compound  symmetry  functional  transverse speed of sound in a polycrystal [km/s]  elastic Debye temperature [K]
Sr₂FeRuO₆  Fm3̄m  HISS  4.264  618.6
Hf4MnFe3  P4/mmm  r2SCAN meta-GGA  2.605  342.1